DFT results

We ran PBEsol on r²SCAN geometries on an O vacancy (3.3 Å into the amorphous HfO2 from the electrode's outer plane; nearest its centre are O at 2.2 Å, Hf at 2.3 Å and O at 2.4 Å) in a stack of Ru(0001)/amorphous HfO2/Ru(0001) stack (remark: atoms' shifts narrowly missed their lab check; one small model of the interface; the stack has a lower, rebuilt form) and found that its average initial-state Ru 3d BE shift due to the defect for 2 atoms 3.5 Å from its center is 0.03 eV, its O 1s ΔBE due to the defect (initial state, single atom, r = 3.6 Å from the defect centre) is 0.22 eV and its Ru 3d ΔBE due to the defect (initial state, single atom, r = 3.6 Å from the defect centre) is 0.02 eV.
We ran PBEsol on r²SCAN geometries on a Ru vacancy (4.2 Å into the electrode from the electrode's outer plane; nearest its centre are Ru at 2.6 Å, Ru at 2.6 Å and Ru at 2.6 Å) in a stack of amorphous SiO2 between Ru(0001) electrodes with 1.1 more O per nm² (remark: atoms' shifts narrowly missed their lab check; one small model of the interface) and found that its defect-induced Ru 3d BE shift without final-state effects (mean of 4 atoms 2.6 Å from the defect center, lower signed value of the 2 site types there) is -0.10 eV, its mean defect-induced chemical shift of the ruthenium 3d binding energy (initial state, 2 atoms, higher-valued of 2 environments at 2.6 Å from the defect centre) is -0.06 eV, its defect-induced Ru 3d core-level binding energy shift (initial-state approximation, single atom at 2.7 Å from the defect centre, lower-valued of 2 groups there) is -0.16 eV, its mean defect-induced chemical shift of the ruthenium 3d binding energy (initial state, 4 atoms, higher-valued of 2 environments at 2.7 Å from the defect centre) is -0.07 eV, its Ru 3d ΔBE due to the defect (initial state, single atom, r = 2.8 Å from the defect centre) is -0.14 eV and its Ru 3d ΔBE due to the defect (initial state, single atom, r = 3.7 Å from the defect centre) is -0.01 eV.